First-principles data

MACE-MPA-0 (machine-learned potential) predicts that Co substituting for Fe in pyrite FeS2 (space group Pa-3) (1 in 8) has a substitutional energy of 0.31 eV.

RPBE gives the Ge_Sb defect in Na2Mg2SbAs (space group No. 51) (1 in 4) (remark: doubtful: it includes the strain energy of another functional's geometry) a substitutional energy of 1.44 eV.

MACE-MPA-0+D3(BJ) (machine-learned potential) gives Pb substituting for In in InGa3Se4 (space group P3m1) (1 in 4) a substitutional energy of 0.92 eV.

PBE predicts that S substituting for N (site 3 of 4) in α-Si3N4 (space group P31c) (1 in 16) (remark: doubtful) has a substitutional energy of 4.95 eV.

PET-OMat-S (machine-learned potential) predicts that Ga substituting for Si (site 1 of 3) in HfTi3Si8 (space group C222) (1 in 16) has a substitutional energy of 0.48 eV.

PBEsol predicts that In substituting for Tl in antiperovskite Y3TlC (space group Pm-3m) (1 in 8) has a substitutional energy of -0.14 eV.

PBEsol gives Mg substituting for Co in Ba2CoWO6 (space group Fm-3m) (1 in 4) a substitutional energy of -4.48 eV.

PBEsol gives Ga substituting for Al (next to 1 As and 3 P) in Al2PAs (space group R3m) (1 in 14) a substitutional energy of 0.35 eV.